compound & system & theory & remark & result \\
\hline
AlH3Br on the Al/Sc-terminated (111) surface of Al3Sc & - & rev-vdW-DF2 & some starts fell apart, so it may be short-lived & shortest Al-Sc distance (adsorbate Al, surface Sc) 2.94 Å; shortest H-Sc distance (adsorbate H, surface Sc) 2.05 Å; shortest H-Al distance (adsorbate H, surface Al) 1.92 Å; aluminum–bromine bond length in the adsorbate 2.30 Å; largest Al-H bond length inside the adsorbate 1.81 Å \\
amorphous InGaZnO4 & Ga atom (bonded to 4 O; 3.71 Å from the defect) at an O vacancy (charge +2; the missing O was bonded to 1 In, 1 Ga and 1 Zn; nearest metals Ga at 2.1 Å, Zn at 2.1 Å, In at 2.5 Å, Ga at 3.0 Å and Zn at 3.4 Å) & HSE06 on r²SCAN geometries & such values missed their lab check; a learned potential made the glass & ⁷¹Ga quadrupolar coupling constant C_Q 18.2 MHz \\
ZB gallium arsenide & As vacancy, charge +2, spin 1/2, about C3v symmetry, nucleus: As with 4 Ga at 2.45 to 2.46 Å, 6.02 Å from the atom with the most spin, mean of 3 alike & HSE06 & this charge is never the stable one; the isotropic part lacks core polarization; in a test radical the isotropic part was over 25% off the all-electron value & ⁷⁵As A-tensor principal value closest to zero 6.37 MHz; arsenic-75 hyperfine tensor eigenvalue with the middle absolute value 6.54 MHz; arsenic-75 hyperfine tensor eigenvalue with the largest absolute value 14.7 MHz \\
parallel bilayer of ZrSe2 on GaSe in AbbA AbC stacking & anion positions in capital letters, lowest plane first, strained to remove the lattice mismatch & HSE06-D3(BJ) on r²SCAN+rVV10 geometries & not checked against measurements & dipole potential step (upper vacuum relative to lower vacuum) -115.5 mV \\